Simulation summary

Q: What does DFT-PBEsol give for HfVSe4 (space group Pc)?
A: The density of electronic states g(E) within roughly 0.4 eV on either side of the Fermi level is 0.441 states/eV per atom, the spin polarization around the Fermi energy is 70.04 % and the largest local magnetic moment (spin contribution) is 1.317 μB.

Task: estimate the DFT-PBE result for RuW2NbO8 (space group Cmmm) (+3% uniaxial strain parallel to [001]) (remark: doubtful).
Answer: density of electronic states g(E) within roughly 0.4 eV on either side of the Fermi level 0.336 states/eV per atom

Q: What does rev-vdW-DF2 give for PbSi2C2Sn (space group P3m1) (-2.4% uniaxial strain parallel to [0001])?
A: The density of electronic states g(E) within roughly 0.4 eV on either side of the Fermi level is 0.259 states/eV per atom and the uniaxial normal stress (compression negative) is -2.747 GPa.

Task: estimate the DFT-PBEsol result for W4Mo2Ir3Ag3 (space group Pm) (-2% biaxial strain in the (001) plane).
Answer: density of electronic states g(E) within roughly 0.4 eV on either side of the Fermi level 0.619 states/eV per atom, strain energy per atom 20.58 meV atom⁻¹ and mean in-plane stress σ∥ (positive = tensile) -10.73 GPa

Q: What does PBE+D3(BJ) give for W3VS7Se (space group P3m1) (+2% biaxial strain parallel to (0001), zero out-of-plane strain)?
A: The density of electronic states g(E) within roughly 0.4 eV on either side of the Fermi level is 0.171 states/eV per atom, the spin polarization around the Fermi energy is -26.85 %, the largest local magnetic moment (spin contribution) is 0.715 μB, the strain energy per atom is 11.46 meV atom⁻¹ and the mean in-plane stress σ∥ (positive = tensile) is 5.215 GPa.

Q: What does DFT-PBEsol give for cubic CuRh2O4 (+1.5% uniaxial strain parallel to [110]) (remark: doubtful)?
A: The density of electronic states g(E) within roughly 0.4 eV on either side of the Fermi level is 0.640 states/eV per atom, the spin polarization around the Fermi energy is -27.19 % and the uniaxial normal stress (compression negative) is 1.268 GPa.

Task: estimate the LAK result for In2Al4N3Sb3 (space group P3m1).
Answer: density of electronic states g(E) within roughly 0.4 eV on either side of the Fermi level 0.248 states/eV per atom

Task: estimate the DFT-PBEsol result for PbTiCSn (space group P3m1) (at 4 GPa).
Answer: density of electronic states g(E) within roughly 0.4 eV on either side of the Fermi level 0.571 states/eV per atom

Task: estimate the GFN1-xTB (tight binding) result for ScB5P6 (space group P-62m).
Answer: density of electronic states g(E) within roughly 0.4 eV on either side of the Fermi level 0.584 states/eV per atom

Task: estimate the r2SCAN+rVV10 result for CrTaTe4 (space group P2/m) (ferromagnetic order).
Answer: density of electronic states g(E) within roughly 0.4 eV on either side of the Fermi level 0.322 states/eV per atom, spin polarization around the Fermi energy -0.90 % and largest local magnetic moment (spin contribution) 3.014 μB

Q: What does DFT-r2SCAN give for HfNbVWO8 (space group Pmmm)?
A: The density of electronic states g(E) within roughly 0.4 eV on either side of the Fermi level is 0.365 states/eV per atom, the spin polarization around the Fermi energy is 50.62 % and the largest local magnetic moment (spin contribution) is 1.373 μB.

Task: estimate the revPBE result for SnGeSb4Te8 (space group P2/m).
Answer: density of electronic states g(E) within roughly 0.4 eV on either side of the Fermi level 0.452 states/eV per atom

Task: estimate the DFT-PBEsol result for Zr3Fe6Sn2C (space group P-3m1).
Answer: density of electronic states g(E) within roughly 0.4 eV on either side of the Fermi level 0.712 states/eV per atom

Task: estimate the DFT-PBE result for hP12-tungsten diboride (at 8 gigapascals).
Answer: density of electronic states g(E) within roughly 0.4 eV on either side of the Fermi level 0.265 states/eV per atom

Q: What does DFT (LDA) give for WNb3S8 (space group P-6m2) (+1% (0001) biaxial strain) (remark: doubtful)?
A: The density of electronic states g(E) within roughly 0.4 eV on either side of the Fermi level is 0.524 states/eV per atom.

Q: What does DFT-PBEsol give for LiNiP2O7 (space group C2)?
A: The density of electronic states g(E) within roughly 0.4 eV on either side of the Fermi level is 0.251 states/eV per atom, the spin polarization around the Fermi energy is 44.79 % and the largest local magnetic moment (spin contribution) is 0.824 μB.

Task: estimate the DFT-r2SCAN result for HfSnZr2O6Te2 (space group Fmm2) (remark: doubtful).
Answer: density of electronic states g(E) within roughly 0.4 eV on either side of the Fermi level 0.108 states/eV per atom

Task: estimate the DFT (LDA) result for V4Ni4SnSi3 (space group P-43m).
Answer: density of electronic states g(E) within roughly 0.4 eV on either side of the Fermi level 0.959 states/eV per atom, spin polarization around the Fermi energy 68.77 % and largest local magnetic moment (spin contribution) 1.072 μB

Q: What does DFT-PBEsol give for RuMoWTiO8 (space group Pm) (in the HfMoWTiO8 lattice)?
A: The density of electronic states g(E) within roughly 0.4 eV on either side of the Fermi level is 0.483 states/eV per atom.

Task: estimate the r2SCAN+D3(BJ) result for GeS2 (germanium disulphide) (space group Pa-3).
Answer: density of electronic states g(E) within roughly 0.4 eV on either side of the Fermi level 0.331 states/eV per atom

Q: What does DFT-PBEsol give for Ru7Rh2Pt5 (space group P3m1) (+2.4% biaxial strain in the (10-10) plane, other dimensions held)?
A: The density of electronic states g(E) within roughly 0.4 eV on either side of the Fermi level is 1.243 states/eV per atom, the strain energy per atom is 32.54 meV atom⁻¹ and the mean in-plane stress σ∥ (positive = tensile) is 14.61 GPa.

Q: What does DFT-PBE give for HfNbSi2O8 (space group I-4m2) (remark: doubtful)?
A: The density of electronic states g(E) within roughly 0.4 eV on either side of the Fermi level is 0.234 states/eV per atom.

Q: What does DFT-r2SCAN give for TiV2W3N6 (space group Imm2) (+1.5% uniaxial strain along [001])?
A: The density of electronic states g(E) within roughly 0.4 eV on either side of the Fermi level is 0.358 states/eV per atom, the strain energy per atom is 3.889 meV atom⁻¹ and the uniaxial normal stress (compression negative) is 8.827 GPa.

Q: What does DFT-PBE give for LuAu3Al7 (space group R-3c)?
A: The density of electronic states g(E) within roughly 0.4 eV on either side of the Fermi level is 0.198 states/eV per atom.

Q: What does DFT (LDA) give for Mo4S2Se3Te3 (space group Pm) (+1.5% uniaxial strain along [100])?
A: The density of electronic states g(E) within roughly 0.4 eV on either side of the Fermi level is 0.392 states/eV per atom.

Q: What does RPBE give for Sb2Sr2CaCu2O8 (space group I4/mmm) (remark: doubtful)?
A: The density of electronic states g(E) within roughly 0.4 eV on either side of the Fermi level is 0.160 states/eV per atom.

Q: What does DFT-r2SCAN give for Nb3VC3Si (space group P3m1)?
A: The density of electronic states g(E) within roughly 0.4 eV on either side of the Fermi level is 0.472 states/eV per atom.

Q: What does DFT (LDA) give for SnMoSe4 (space group P21/m) (+4.5% shear strain between [010] and [100])?
A: The density of electronic states g(E) within roughly 0.4 eV on either side of the Fermi level is 0.380 states/eV per atom, the strain energy per atom is 6.078 meV atom⁻¹ and the shearing stress is 1.901 GPa.

Task: estimate the PW91 result for CeLuB6C6 (space group R3m) (remark: doubtful).
Answer: density of electronic states g(E) within roughly 0.4 eV on either side of the Fermi level 0.450 states/eV per atom

Q: What does AM05 give for AgCu5Sn6 (space group P-3m1)?
A: The density of electronic states g(E) within roughly 0.4 eV on either side of the Fermi level is 0.325 states/eV per atom.

Q: What does DFT-PBE give for V2O5 (divanadium pentoxide) (space group Pmm2) (in the Ta2O5 lattice) (remark: doubtful: a control may not isolate what it is meant to, or may not be quite as described)?
A: The density of electronic states g(E) within roughly 0.4 eV on either side of the Fermi level is 0.253 states/eV per atom.

Q: What does r2SCAN+rVV10 give for W4As3Te2I3 (space group Pm) (in the W4As3Te2Br3 lattice)?
A: The density of electronic states g(E) within roughly 0.4 eV on either side of the Fermi level is 0.458 states/eV per atom.